Simulation summary

Calculations on the band of the O-H stretch of hydrogen-bonded OH bonded to Si (the higher in wavenumber of 2 such; one mode per cell) at the reacting site after the step Hf-O-H* + SiCl4 → Hf-O-SiCl3* + HCl (earlier: HfCl4 binds at O-H and loses Cl as HCl, then H2O replaces the grafted group's Cl with OH, releasing HCl (three times)) on low-cristobalite SiO2(101) (single-silanol coverage: 4.9 nm⁻²) (A_cell = 1.6 nm²) with PBEsol (remark: the product may have lower forms) yield a mean length of the stretching bonds of 0.999 Å.

With HISS, we obtain for the Vac_Hf defect in m-HfO2 (total magnetization (μB): 1 for q = -1, 0 for q = -2, metastable minimum for q = -2) (remark: one charge is never the lowest (negative U); such values missed their lab check) a relaxation energy (charge -1, from the geometry of charge -2) of 1.91 eV and a relaxation energy (charge -2, from the geometry of charge -1) of 2.09 eV.

Calculations on an m-Hf0.5Zr0.5O2 (-111) slab in vacuum (P21/c, 3 cation layers) (cations ordered in alternating Hf and Zr planes, 4 H2O per surface, in-plane cell area 44 Å²) with r2SCAN+rVV10 (remark: not checked against measurements; some molecules are loosely bound and turn easily; sensitive to the arrangement of H; the k-mesh can miss a band edge) yield an electron affinity (from the bulk band edge, mean of both faces) of 1.29 eV.

With LAK on r2SCAN geometries, we obtain for an O atom (bonded to 1 In and 2 Ga; to 3 Ga without the defect; 3.50 Å from the defect) at an O vacancy (charge 0; the missing O was bonded to 3 Ga; nearest metals Ga at 1.7 Å, Ga at 1.9 Å, Ga at 2.4 Å, Ga at 2.8 Å and Zn at 3.3 Å) in amorphous InGaZnO4 cooled from the melt at 3 K/ps (remark: such values missed their lab check; a learned potential made the glass) a quadrupole coupling C_Q of ¹⁷O of 4.26 MHz.